{"compound": "AlF3", "system": "primary Al recoil, α-AlF3 structure, struck atom bonded to 6 F, 176-atom cell, T = 0 K, recoil along [1 -0.81 -0.19 0.09] (four-index hexagonal axes), 38° off the nearest bond vector, passing 1.0 Å from the F atom 3.4 Å ahead, one 42.8 eV recoil run", "method": "r2SCAN molecular dynamics", "PKA kinetic energy at t = 3.22 fs [eV]": 38.39, "PKA kinetic energy at t = 5.18 fs [eV]": 31.76, "PKA kinetic energy at t = 7.28 fs [eV]": 26.36, "PKA kinetic energy at t = 11.25 fs [eV]": 22.80, "PKA kinetic energy at t = 16.51 fs [eV]": 17.29, "PKA kinetic energy at t = 23.74 fs [eV]": 10.77}
{"compound": "Sb2Te3", "system": "primary Sb recoil, tetradymite-type (R-3m), 6-fold Te coordination of the PKA, 140 atoms, 0 K, r2SCAN+rVV10 lattice constants, PKA launched ~3° from the reversed direction of one bond, 3° from the nearest PKA→neighbour bond vector, polar angle 127° from c, passing 0.2 Å from the Te atom 3.2 Å along its path, one run with E_PKA = 22.6 eV", "method": "r2SCAN molecular dynamics", "PKA kinetic energy at t = 6.76 fs [eV]": 22.26, "PKA kinetic energy at t = 10.56 fs [eV]": 21.59, "PKA kinetic energy at t = 16.42 fs [eV]": 18.87, "PKA kinetic energy at t = 22.98 fs [eV]": 11.48, "PKA kinetic energy at t = 35.27 fs [eV]": 0.36, "PKA kinetic energy at t = 51.51 fs [eV]": 0.25}
{"compound": "MoS2", "system": "primary Mo recoil, 2H, 6-fold S-coordinated PKA, 150 atoms, T = 0 K, r2SCAN+rVV10 lattice constants, PKA direction [-1 0.52 0.48 0.11] at 36° to a bond, impact parameter 0.9 Å on the Mo atom 3.0 Å ahead, one run, E_PKA = 32.6 eV", "method": "r2SCAN molecular dynamics", "PKA kinetic energy at t = 69.84 fs [eV]": 0.96, "PKA kinetic energy at t = 102.45 fs [eV]": 0.49, "PKA kinetic energy at t = 152.5 fs [eV]": 1.47, "PKA kinetic energy at t = 226.63 fs [eV]": 0.37, "PKA kinetic energy at t = 340.13 fs [eV]": 0.22, "PKA kinetic energy at t = 510.38 fs [eV]": 0.06}
{"compound": "S2W", "system": "primary W recoil, 2H polytype, 6-fold S-coordinated, 150-atom supercell at 0 K, r2SCAN+rVV10 lattice constants, recoil ~3° off a bond axis, pointing towards that neighbour, 3° from the nearest bond direction, 130° from the c axis, impact parameter 0.1 Å to the S atom 2.4 Å ahead, single trajectory at a 27.1 eV recoil", "method": "r2SCAN molecular dynamics", "PKA kinetic energy at t = 93.78 fs [eV]": 6.03, "PKA kinetic energy at t = 142.21 fs [eV]": 1.34, "PKA kinetic energy at t = 213.3 fs [eV]": 0.83, "PKA kinetic energy at t = 316.9 fs [eV]": 0.54, "PKA kinetic energy at t = 474.34 fs [eV]": 0.25, "PKA kinetic energy at t = 707.9 fs [eV]": 0.02}
{"compound": "GaSb", "space_group": "F-43m, #216", "system": "primary Ga recoil, individual trajectory, 144-atom cell, T = 0 K, struck atom bound to 4 Sb atoms and given 6.31 eV of kinetic energy, directed about 3° from [-1-1-1] and 68° from the direction of a bonding partner, Sb atom 4.5 Å forward along the recoil axis at a lateral offset of 2.3 Å", "method": "r2SCAN molecular dynamics", "PKA kinetic energy at t = 5.19 fs [eV]": 6.16, "PKA kinetic energy at t = 7.91 fs [eV]": 6.01, "PKA kinetic energy at t = 13.47 fs [eV]": 5.63, "PKA kinetic energy at t = 19.22 fs [eV]": 5.24, "PKA kinetic energy at t = 28.25 fs [eV]": 4.70, "PKA kinetic energy at t = 41.08 fs [eV]": 4.02}
{"compound": "N2OSi2", "system": "primary O recoil, sinoite phase, lattice parameters c < b < a, knock-on atom bound to 2 Si, supercell of 200 atoms at 0 K, launched with 22.6 eV in the [-0.39 1 -0.21] direction, 48° from head-on toward a bonded neighbour, N atom 2.6 Å ahead and 0.6 Å off the launch line, single run", "method": "r2SCAN molecular dynamics", "PKA kinetic energy at t = 27.6 fs [eV]": 5.68, "PKA kinetic energy at t = 41.95 fs [eV]": 1.99, "PKA kinetic energy at t = 63.44 fs [eV]": 0.59, "PKA kinetic energy at t = 92.28 fs [eV]": 0.30, "PKA kinetic energy at t = 138.72 fs [eV]": 0.25, "PKA kinetic energy at t = 210.78 fs [eV]": 0.03}
{"compound": "HfO2", "system": "primary O recoil, baddeleyite, monoclinic, a < b < c, β = 99°, PKA with 4 Hf nearest bonded neighbours, 192 atoms, 0 K, PKA [-0.2 -0.29 -1], angle to a bonded-neighbour direction 33°, impact parameter 0.9 Å relative to the O atom 2.5 Å ahead, E_R = 42.8 eV, single trajectory", "method": "r2SCAN molecular dynamics", "PKA kinetic energy at t = 27.77 fs [eV]": 5.68, "PKA kinetic energy at t = 42.01 fs [eV]": 3.03, "PKA kinetic energy at t = 63.7 fs [eV]": 0.48, "PKA kinetic energy at t = 93.75 fs [eV]": 0.66, "PKA kinetic energy at t = 139.35 fs [eV]": 1.19, "PKA kinetic energy at t = 209.13 fs [eV]": 0.20}
{"compound": "Se2W", "system": "primary Se recoil, 2H phase, W coordination 3, 150 atoms, 0 K, r2SCAN+rVV10 a and c, recoil ~3° from the direction opposite one bond, 98° from the nearest bond, polar angle 133° from c, impact parameter 2.3 Å relative to the Se atom 3.0 Å ahead, one trajectory, recoil energy 10.9 eV", "method": "r2SCAN molecular dynamics", "PKA kinetic energy at t = 695.54 fs [eV]": 0.06, "PKA kinetic energy at t = 1040.54 fs [eV]": 0.06}